{"formula": "substitutional Mg at the Hf site in an amorphous HfO2 stack between TiN(001) electrodes", "case": "mixed N/O site (1 N, 5 O), 2.4 Å from the electrode's outermost plane at interface 1, 8.6×10¹³ cm⁻²", "xc": "r2SCAN", "remark": "one site in one model; not checked against measurements", "formation energy at the electrode's Fermi level (against hcp Mg and hcp Hf) [eV]": 0.60}
{"formula": "Nb substituting for Hf in a stack of monoclinic HfO2(010) sandwiched between Mo(110) electrodes with 5.6 extra O atoms/nm²", "case": "monoclinic HfO2 region, 10.5 Å away from the last atomic plane of the electrode at interface 2, bonded to 7×O, 9.4×10¹³ cm⁻²", "xc": "LAK", "remark": "one site in one model; not checked against measurements", "formation energy at the electrode's Fermi level (against bcc Nb and hcp Hf) [eV]": 3.22}